With r²SCAN, we obtain for Pd2Pt8Al [Immm] a reflectivity at 450 nm of 65 %, a reflectivity at 550 nm of 71 %, a reflectivity at 633 nm of 73 % and a reflectivity at 650 nm of 74 %. Calculations on Nd2AuP3 [Pnma] with r²SCAN yield a reflectivity at 450 nm of 46 %, a reflectivity at 550 nm of 45 %, a reflectivity at 633 nm of 43 % and a reflectivity at 650 nm of 44 %. Calculations on Ba2Au2In [C2/c] with r²SCAN yield a reflectivity at 450 nm of 49 %, a reflectivity at 550 nm of 62 %, a reflectivity at 633 nm of 64 % and a reflectivity at 650 nm of 64 %. With r2SCAN+rVV10, we obtain for Y4AsPTe2 [P2/m] a reflectivity at 450 nm of 29 %, a reflectivity at 550 nm of 26 %, a reflectivity at 633 nm of 24 % and a reflectivity at 650 nm of 23 %. Calculations on HfCu2 [P6/mmm] with r²SCAN yield a reflectivity at 450 nm of 51 %, a reflectivity at 550 nm of 64 %, a reflectivity at 633 nm of 65 % and a reflectivity at 650 nm of 65 %. Calculations on Zn6Ga2Al [C2/m] with r²SCAN yield a reflectivity at 450 nm of 81 %, a reflectivity at 550 nm of 80 %, a reflectivity at 633 nm of 78 % and a reflectivity at 650 nm of 77 %. Calculations on W3NiP4 [Pm] with r²SCAN yield a reflectivity at 450 nm of 46 %, a reflectivity at 550 nm of 49 %, a reflectivity at 633 nm of 50 % and a reflectivity at 650 nm of 50 %. Calculations on YCo2As2 [I4/mmm] with r²SCAN yield a reflectivity at 450 nm of 43 %, a reflectivity at 550 nm of 45 %, a reflectivity at 633 nm of 47 % and a reflectivity at 650 nm of 49 %. Calculations on Ti2GaSi3 [Amm2] with r²SCAN yield a reflectivity at 450 nm of 51 %, a reflectivity at 550 nm of 50 %, a reflectivity at 633 nm of 50 % and a reflectivity at 650 nm of 50 %. With r²SCAN, we obtain for Y3Co2B2N3 [I4/mmm] a reflectivity at 450 nm of 35 %, a reflectivity at 550 nm of 36 %, a reflectivity at 633 nm of 37 % and a reflectivity at 650 nm of 37 %. Calculations on Y2ScAuN [P4/mmm] with r²SCAN yield a reflectivity at 450 nm of 37 %, a reflectivity at 550 nm of 46 %, a reflectivity at 633 nm of 40 % and a reflectivity at 650 nm of 39 %. Calculations on ScAu8Zn4 [I4/mmm] with r²SCAN yield a reflectivity at 450 nm of 65 %, a reflectivity at 550 nm of 67 %, a reflectivity at 633 nm of 74 % and a reflectivity at 650 nm of 75 %. With r²SCAN, we obtain for Er2Au2In [P4/mbm] a reflectivity at 450 nm of 47 %, a reflectivity at 550 nm of 51 %, a reflectivity at 633 nm of 68 % and a reflectivity at 650 nm of 68 %. Calculations on Zr4PdZn3 [P4/mmm] with r²SCAN yield a reflectivity at 450 nm of 49 %, a reflectivity at 550 nm of 57 %, a reflectivity at 633 nm of 55 % and a reflectivity at 650 nm of 55 %. With r²SCAN, we obtain for Y2Rh4AlGe3 [P-4m2] a reflectivity at 450 nm of 47 %, a reflectivity at 550 nm of 47 %, a reflectivity at 633 nm of 53 % and a reflectivity at 650 nm of 53 %. Calculations on CaZr2Ir2 [I4/mmm] with r²SCAN yield a reflectivity at 450 nm of 39 %, a reflectivity at 550 nm of 42 %, a reflectivity at 633 nm of 41 % and a reflectivity at 650 nm of 42 %. Calculations on Sc3GaS2 [Immm] with r²SCAN yield a reflectivity at 450 nm of 42 %, a reflectivity at 550 nm of 46 %, a reflectivity at 633 nm of 47 % and a reflectivity at 650 nm of 48 %. With r²SCAN, we obtain for Ca2IrGe3 [Fmmm] a reflectivity at 450 nm of 42 %, a reflectivity at 550 nm of 39 %, a reflectivity at 633 nm of 50 % and a reflectivity at 650 nm of 51 %. With r²SCAN, we obtain for HfNbP [Pnma] a reflectivity at 450 nm of 52 %, a reflectivity at 550 nm of 54 %, a reflectivity at 633 nm of 54 % and a reflectivity at 650 nm of 55 %. With r²SCAN, we obtain for Pt2AlSn [P2_1/m] a reflectivity at 450 nm of 48 %, a reflectivity at 550 nm of 52 %, a reflectivity at 633 nm of 56 % and a reflectivity at 650 nm of 57 %. Calculations on Mg3Pd2Zn4 [C2/m] with r²SCAN yield a reflectivity at 450 nm of 60 %, a reflectivity at 550 nm of 70 %, a reflectivity at 633 nm of 73 % and a reflectivity at 650 nm of 74 %. With r²SCAN, we obtain for Ti4WIr3 [I4/mmm] a reflectivity at 450 nm of 60 %, a reflectivity at 550 nm of 64 %, a reflectivity at 633 nm of 62 % and a reflectivity at 650 nm of 61 %. With r²SCAN, we obtain for Sc5CuZn4 [P4/mmm] a reflectivity at 450 nm of 45 %, a reflectivity at 550 nm of 46 %, a reflectivity at 633 nm of 47 % and a reflectivity at 650 nm of 48 %. With r²SCAN, we obtain for HfRh7As2 [I4/mmm] a reflectivity at 450 nm of 55 %, a reflectivity at 550 nm of 58 %, a reflectivity at 633 nm of 57 % and a reflectivity at 650 nm of 57 %.